## AlN(10-10), with one NH2 on each top Al and one H on each top N, Cl atom (in AlClH2N; bonded to Al; accepting 2 H bonds from N) of the adsorbed product of the step N-AlMeCl* + NH3 → N-AlCl(NH2)* + CH4 (earlier: AlMe2Cl monomer binds at N-H and loses Me as CH4), coverage 1.08 per nm²
r2SCAN+rVV10 results
remark: the product may have lower forms
chlorine–aluminum bond length: 2.19 Å
smallest hydrogen–acceptor separation in hydrogen bonds donated to this atom by nitrogen: 2.44 Å
vertical offset Δz from the highest non-H atom of the pre-adsorption surface: 1.3 Å

## pristine NiAl (110) facet, Cl atom (bonded to Al and 2 Ni of the surface) of reacted MoOCl4 (split into Cl3MoO (on Al and Ni) and Cl (on Al and Ni)), coverage 1.08 per nm²
r2SCAN+rVV10 results
remark: other products may be lower
Cl–Al bond length to the surface: 2.30 Å
minimum Cl–Ni bond distance to the substrate: 2.43 Å
maximum Cl–Ni bond distance to the substrate: 2.44 Å
vertical offset Δz from the highest non-H atom of the pre-adsorption surface: 1.7 Å

## bare RuAl(110), Cl atom (bonded to Al and 2 Ru of the surface) of reacted AlMe2Cl (split into C2H6Al (on Ru) and Cl (on Al and Ru)), coverage 1.00 per nm²
r2SCAN+rVV10 results
remark: other products may be lower
Cl–Al bond length to the surface: 2.46 Å
minimum Cl–Ru bond distance to the substrate: 2.49 Å
maximum Cl–Ru bond distance to the substrate: 2.51 Å
vertical offset Δz from the highest non-H atom of the pre-adsorption surface: 1.9 Å